Simulation summary

According to HSE06 on r2SCAN+rVV10 geometries, a free-standing (010) film of 5 cation layers cut from polar orthorhombic (Pca21) HfO2 (polar axis c, bare) (remark: not checked against measurements) has an energy of the crystal that it was cut from relative to the bulk monoclinic (P21/c) phase of 72.4 meV per cation.
At the PBEsol on r2SCAN+rVV10 geometries level, a free-standing (111) film of 5 cation layers cut from non-polar orthorhombic (Pbcn) ZrO2 (indexed on a 5.0 × 5.6 × 5.2 Å cell, with 2 × (O replaced by NH) on each face per 48 Å² cell) (remark: not checked against measurements) shows an energy of the crystal that it was cut from relative to the bulk monoclinic (P21/c) phase of 159.5 meV per cation.
At the r2SCAN on r2SCAN+rVV10 geometries level, a free-standing (112) film of 8 cation layers cut from tetragonal (P42/nmc) Hf0.5Zr0.5O2 (indexed on a 3.6 × 3.6 × 5.2 Å cell, Hf and Zr in alternate planes, with 1 × (O replaced by 2 F) on each face per 37 Å² cell) (remark: not checked against measurements) shows an energy of the crystal that it was cut from relative to the bulk monoclinic (P21/c) phase of 114.1 meV per cation.